Simulation summary

Q: What does r2SCAN+D3(BJ) give for AlTe (#12)?
A: The mean interlayer distance is 7.797 angstrom.

Task: estimate the r2SCAN+D3(BJ) result for the (11-20) surface of La2ZnVO6 (R-3) (5.6 Å film) (remark: doubtful: it includes the strain energy of another functional's geometry).
Answer: surface energy per unit area 1.13 J/m²

Task: estimate the HSEsol result for the (110) surface of VIr2Zn (P4/mmm) (5.9 Å film) (remark: doubtful: it includes the strain energy of another functional's geometry).
Answer: surface energy per unit area 2.94 J/m²

Q: What does TASK give for neutral interstitial aluminum in LaFeAl11 (#2) (26-atom host supercell)?
A: The density of states within about 0.4 eV of the Fermi energy is 0.393 states/eV per atom.

Q: What does HISS give for the (110) surface of Ga2SiSe (I-42d) (8.0 Å film)?
A: The calculated direct gap E_g,dir is 1.946 eV.

Task: estimate the HSEsol result for the (010) surface of Li2CdGeS4 (Pmn21) (13.6 Å film).
Answer: electron affinity (EA) 3.22 eV

Q: What does DFT (r2SCAN) give for In substituting for Sn in AgCuHgSnS4 (I-4) (1 in 4)?
A: The calculated highest occupied to lowest unoccupied eigenvalue gap is 0.000 eV.

Task: estimate the DFT (LDA) result for a neutral boron vacancy in Zr3InB (#221) (35-atom host supercell, chemical potentials taken from the elemental phases) (remark: doubtful: it includes the strain energy of another functional's geometry).
Answer: defect formation enthalpy ΔH_f 1.89 eV

Task: estimate the hybrid DFT (HSE06) result for the (11-20) surface of Ga2BP3 (P3m1) (7.3 Å film).
Answer: calculated direct gap E_g,dir 1.763 eV

Q: What does DFT (r2SCAN) give for substitutional lanthanum on the radium site in RaO (#225) (1/16 substitution) (remark: doubtful: the moment doesn't fit the electron count, so bands are partly filled on this k-mesh)?
A: The calculated maximum gap around the Fermi energy is 2.199 eV and the calculated highest occupied to lowest unoccupied eigenvalue gap is 0.000 eV.

Q: What does DFT (r2SCAN) give for a neutral potassium antisite on the rubidium site in RbKAgP (#11) (32-atom host supercell)?
A: The average displacement of first-nearest-neighbor atoms away from the defect site is -0.018 angstrom and the largest host-atom relaxation distance is 0.088 angstrom.

Task: estimate the DFT (LDA) result for Ta3NbC4 (Pm-3m) (remark: doubtful: it includes the strain energy of another functional's geometry).
Answer: ΔH_mix relative to NbC (Fm-3m) and TaC (Fm-3m) -1.471 meV per atom